At the DFT (r2SCAN) level, a (001)-oriented TaSiAs surface [P4/nmm] shows a surface energy of 0.93 J m⁻².